With TM, we obtain for the (11-20) surface of CaAuAs [P63mc] (6.6 Å film) an IP of 4.51 eV.
With SCAN+rVV10, we obtain for a 2D sheet of Sn2ZrF8 [C2/m] (1-layer slab) an IP of 6.93 eV.
Calculations on a 2D sheet of Sn2WMo2S10 [Cm] (1-layer slab) with rVV10 yield an IP of 6.11 eV.
Calculations on Mn2SbVO6(010) [P21/c] (film 5.4 angstroms in thickness) with HSE (remark: not the ground state) yield an IP of 7.01 eV.
With r²SCAN, we obtain for a (001) film of Ba2CoN2 (about 13 Å thick (on the ordered crystal's own axes), with C for the outermost N) an IP of 2.23 eV.
With r2SCAN+rVV10, we obtain for wolframite-type MgMoO4(001) (film 7.3 angstroms in thickness) an IP of 7.31 eV.
Calculations on ScSnO2(11-20) [R-3m] (film 6.4 angstroms in thickness) with r²SCAN yield an IP of 3.84 eV.
With MGGAC, we obtain for YbAl2Ge2(0001) [P-3m1] (film 20.2 angstroms in thickness) (remark: 4f levels left out) an IP of 4.64 eV.
With TASK, we obtain for a neutral S monovacancy (site 5 of 5) in a sheet of WMo2S5Te (periodic cell with 27 atoms) (remark: doubtful) an IP of 5.04 eV.
With r²SCAN, we obtain for perovskite GdInO3(001) (film 8.3 angstroms in thickness) an IP of 5.99 eV.
Calculations on the (010) surface of Cd4HgS3Te2 [Cm] (4.3 Å film) with r2SCAN+D4 yield an IP of 5.83 eV.
With HSEsol, we obtain for SnPtO4(100) [Cmmm] (film 6.5 angstroms in thickness) an IP of 7.71 eV.